CaIrO3 [Pnma], (010) surface
functional: DFT (r2SCAN)
non-dissociative H₂ adsorption energy with the r2SCAN functional: -0.65 eV

tetragonal Sc₂BiO [#129], (100)-oriented surface
functional: DFT (r2SCAN)
non-dissociative H₂ adsorption energy with the r2SCAN functional: -0.47 eV

monoclinic Li₂Ti₆O₁₃ [#12], (110)-oriented surface
functional: DFT (r2SCAN)
non-dissociative H₂ adsorption energy with the r2SCAN functional: -0.11 eV

tetragonal SrMoO₄, (001)-oriented surface
functional: DFT (r2SCAN)
non-dissociative H₂ adsorption energy with the r2SCAN functional: -0.10 eV

AgMg2InSe4 [Cm], (010) surface
functional: DFT (r2SCAN)
non-dissociative H₂ adsorption energy with the r2SCAN functional: -0.14 eV

ZrNiGe [Pnma], (210) surface
functional: DFT (r2SCAN)
non-dissociative H₂ adsorption energy with the r2SCAN functional: -0.33 eV

Sc4Se3S2 [C2/m], (31-2) surface
functional: DFT (r2SCAN)
non-dissociative H₂ adsorption energy with the r2SCAN functional: -0.19 eV

rhombohedral Nb₃W₅ [#160], (112̄0)-oriented surface
functional: DFT (r2SCAN)
non-dissociative H₂ adsorption energy with the r2SCAN functional: -0.34 eV

cubic Ti₃Cu₃O [#227], (111)-oriented surface
functional: DFT (r2SCAN)
non-dissociative H₂ adsorption energy with the r2SCAN functional: -0.38 eV

monoclinic CsCr₅S₈ [#12], (201̄)-oriented surface
functional: DFT (r2SCAN)
non-dissociative H₂ adsorption energy with the r2SCAN functional: -0.12 eV

tetragonal Ca₂SnO₄ [#91], (210)-oriented surface
functional: DFT (r2SCAN)
non-dissociative H₂ adsorption energy with the r2SCAN functional: -0.14 eV

B20 PdGa, (100)-oriented surface
functional: DFT (r2SCAN)
non-dissociative H₂ adsorption energy with the r2SCAN functional: -0.16 eV

orthorhombic ScTi₃N₄ [#65], (201)-oriented surface
functional: DFT (r2SCAN)
non-dissociative H₂ adsorption energy with the r2SCAN functional: -0.13 eV

orthorhombic V₃GaN [#63], (130)-oriented surface
functional: DFT (r2SCAN)
non-dissociative H₂ adsorption energy with the r2SCAN functional: -0.50 eV

Y4AsTe3 [Cmmm], (201) surface
functional: DFT (r2SCAN)
non-dissociative H₂ adsorption energy with the r2SCAN functional: -0.18 eV

Y8Rh5C12 [C2/m], (201) surface
functional: DFT (r2SCAN)
non-dissociative H₂ adsorption energy with the r2SCAN functional: -0.25 eV